[PBEsol] Hf2NbVN4 (No. 12): density of states within about 0.2 eV of the Fermi energy = 0.398 states/eV per atom, spin polarization P close to the Fermi level = -3.19 %, largest atomic spin magnetic moment = 0.428 μB
[AM05] TiSnS4, sheet: density of states within about 0.2 eV of the Fermi energy = 0.136 states/eV per atom
[r2SCAN] Ta2Nb2CN3 (No. 123): density of states within about 0.2 eV of the Fermi energy = 0.455 states/eV per atom
[PBE] rock-salt SiC (Fm-3m), +3% biaxial strain in the (001) plane: density of states within about 0.2 eV of the Fermi energy = 0.158 states/eV per atom, average vF = 5.410 10⁵ m/s, strain energy = 17.17 meV atom⁻¹, mean biaxial stress (tension positive) = 9.992 GPa
[LDA] Nb3Zr2N5 (No. 166): density of states within about 0.2 eV of the Fermi energy = 0.420 states/eV per atom
[revPBE] Fe2Ni5 (No. 12): density of states within about 0.2 eV of the Fermi energy = 1.042 states/eV per atom, spin polarization P close to the Fermi level = -68.35 %, largest atomic spin magnetic moment = 2.674 μB
[PBEsol] La2PtTiS6 (No. 225): density of states within about 0.2 eV of the Fermi energy = 0.412 states/eV per atom
[PBE] Mg3Ag4In (No. 166): density of states within about 0.2 eV of the Fermi energy = 0.253 states/eV per atom
[PBE] Ga5AsSb4 (No. 160), under biaxial strain of +1% in the (10-10) plane: density of states within about 0.2 eV of the Fermi energy = 0.023 states/eV per atom
[PBE] NbMo2Si6 (C222): density of states within about 0.2 eV of the Fermi energy = 0.295 states/eV per atom
[PBE] SnGe7Si2 (R3m), +2% biaxial strain in the (0001) plane, other dimensions held (remark: doubtful): density of states within about 0.2 eV of the Fermi energy = 0.044 states/eV per atom
[PW91] TaNb2C3 (No. 71), -3.6% equibiaxial strain in (100), other strain components zero: density of states within about 0.2 eV of the Fermi energy = 0.316 states/eV per atom
[PBEsol] Ag6AlPb (Pmm2): density of states within about 0.2 eV of the Fermi energy = 0.275 states/eV per atom
[r2SCAN] Ba2ZrTe4 (No. 139) (remark: doubtful): density of states within about 0.2 eV of the Fermi energy = 0.074 states/eV per atom
[PBE] TiNbS4 (No. 166): density of states within about 0.2 eV of the Fermi energy = 0.595 states/eV per atom
[LDA] PtGe4STe4 (No. 8) (remark: doubtful): density of states within about 0.2 eV of the Fermi energy = 0.129 states/eV per atom